CdI2-type HfS2 was studied in rev-vdW-DF2, where its calculated smallest direct gap equals 1.800 eV.
Within SCAN, PdPtSi (#216) is found to have a volume of 15 Å³/atom.